First-principles data

crystal  space group  case  method  remark  surface energy [J/m2]
(0001)-oriented rhombohedral Th$_2$GeI$_2$ surface  R-3m  -  r2SCAN+D4  -  0.09
Sc3Sn7  Cmmm  (151) surface  r²SCAN  -  0.66
CaY5  Cm  (201) surface  DFT-LDA  -  1.01
(100)-oriented orthorhombic Tl$_2$Ag$_2$GeTe$_4$ surface  Ibam  -  r²SCAN  -  0.20
(102)-oriented triclinic InRe$_4$C$_{14}$O$_{14}$I$_3$ surface  P-1  -  r2SCAN+rVV10  perhaps lowered by a distortion  0.07
(10-11)-oriented trigonal Ag$_2$MgTe$_2$ surface  P-3m1  -  r2SCAN+rVV10  -  0.40
(120)-oriented monoclinic Ag$_8$Cd$_{16}$Ga$_7$AsS$_{32}$ surface  Cm  -  r²SCAN  -  0.41
(001)-oriented monoclinic CuMg$_2$Nb$_2$O$_8$ surface  C2/c  -  r²SCAN  -  0.89
(132)-oriented orthorhombic Zn$_3$SeS$_2$ surface  Imm2  -  r²SCAN  -  0.50
(001)-oriented orthorhombic In$_3$Te surface  Imma  -  RPBE  -  0.11
trigonal PdAs$_2$O$_6$ (palladium metaarsenate)  P-31m  (10-11) slab  r²SCAN  -  1.08
Sc3AgGa2  P-3m1  (10-18) surface  r²SCAN  -  1.40